[ωB97X-D3(BJ)] transition state for gas-phase ligand exchange between Ga(CH₃)₃ and SiH₂Cl₂ to give Ga(CH₃)₂Cl and SiH₂ClCH₃, via the spin-singlet route: magnitude of ν_imag = 161 cm-1, r(Ga–Si) for the extra bond linking the two reactants = 2.84 Å, MBO of the extra Ga–Si bond between the two reactants = 0.12, total Hirshfeld charge of the reactant 1 fragment = 0.17 e
[ωB97X-D3(BJ)] the transition state of the gas-phase addition WO2Cl2 + Si2H6 → WO(SiH3O)(SiH3)Cl2, singlet path: magnitude of ν_imag = 224 cm-1, r(W–Si) for the extra bond linking the two reactants = 2.84 Å, MBO of the extra W–Si bond between the two reactants = 0.28, total Hirshfeld charge of the reactant 1 fragment = -0.13 e
[ωB97X-D3(BJ)] transition state of the gas-phase ligand exchange Cu(dmap)2 + AlH3 → CuH(dmap) + AlH2(dmap), doublet path; dmap: 1-dimethylamino-2-propoxide: magnitude of ν_imag = 56 cm-1, r(Cu–Al) for the extra bond linking the two reactants = 2.75 Å, MBO of the extra Cu–Al bond between the two reactants = 0.21, total Hirshfeld charge of the reactant 1 fragment = 0.28 e, fragment spin population of reactant 1 = 0.97
[ωB97X-D3(BJ)] TS of the protolysis IrF₆(g) + N₂H₄(g) → Ir(NH₂NH)F₅(g) + HF(g), doublet path, step 1 of 2 (remark: spin-contaminated): magnitude of ν_imag = 725 cm-1, total Hirshfeld charge of the reactant 1 fragment = -0.65 e, fragment spin population of reactant 1 = 1.50
[ωB97X-D3(BJ)] transition-state structure for vapor-phase formation of Mo(OC₆H₅)Cl₄ and HCl from MoCl₅ and C₆H₅OH, doublet path; second reactant: a molecular model of a phenolic hydroxyl; surface modeled: an oxidised carbon mask, or a resist: magnitude of ν_imag = 839 cm-1, total Hirshfeld charge of the reactant 1 fragment = -0.04 e, fragment spin population of reactant 1 = 1.01
[ωB97X-D3(BJ)] transition state of the gas-phase reaction HfCp2Cl2 + Si(OH)(NH2)3 → Hf(OSi(NH2)3)CpCl2 + CpH, singlet path; second reactant: a molecular model of a silanol on nitride; surface modeled: silicon nitride (remark: another of the model's groups binds in the highest saddle, which may lie too low): magnitude of ν_imag = 1030 cm-1, r(Hf–Si) for the extra bond linking the two reactants = 2.96 Å, MBO of the extra Hf–Si bond between the two reactants = 0.13, r(Hf–N) for the extra bond linking the two reactants = 2.32 Å, MBO of the extra Hf–N bond between the two reactants = 0.60, total Hirshfeld charge of the reactant 1 fragment = -0.11 e
[ωB97X-D3(BJ)] the transition state of the gas-phase reaction Ti(N(CH3)2)4 + Si(OH)(NH2)3 → Ti(OSi(NH2)3)(N(CH3)2)3 + HN(CH3)2, singlet path; second reactant: a molecular model of a silanol on nitride; surface modeled: silicon nitride: magnitude of ν_imag = 234 cm-1, total Hirshfeld charge of the reactant 1 fragment = -0.01 e
[ωB97X-D3(BJ)] the transition state of the gas-phase silylation SiH2Cl2 + SiH4 → SiH3SiH2Cl + HCl, singlet path: magnitude of ν_imag = 931 cm-1, r(Si–H) for the extra bond linking the two reactants = 1.68 Å, MBO of the extra Si–H bond between the two reactants = 0.29, total Hirshfeld charge of the reactant 1 fragment = -0.18 e
[ωB97X-V] transition state of the gas-phase reaction MoOF4 + Si(OH)(OSiH3)3 → Mo(OSi(OSiH3)3)(OH)F4, singlet path; second reactant: a molecular model of a lone silanol; surface modeled: silica: magnitude of ν_imag = 1334 cm-1, total Hirshfeld charge of the reactant 1 fragment = 0.05 e
[ωB97X-V] the transition state of the gas-phase oxidative addition NiCl2 + NH3 → NiH(NH2)Cl2, singlet path: magnitude of ν_imag = 519 cm-1, total Hirshfeld charge of the reactant 1 fragment = -0.13 e
[ωB97X-D3(BJ)] transition state of the gas-phase oxidative addition MoCp(CO)(NO) + H2O → MoHCp(OH)(CO)(NO), via the spin-singlet route: magnitude of ν_imag = 1267 cm-1, r(C–H) for the extra bond linking the two reactants = 1.68 Å, MBO of the extra C–H bond between the two reactants = 0.23, total Hirshfeld charge of the reactant 1 fragment = 0.14 e
[ωB97X-D3(BJ)] TS of the protolysis MoO₂F₂(g) + N₂H₄(g) → MoO₂(NH₂NH)F(g) + HF(g), via the spin-singlet route: magnitude of ν_imag = 582 cm-1, total Hirshfeld charge of the reactant 1 fragment = -0.25 e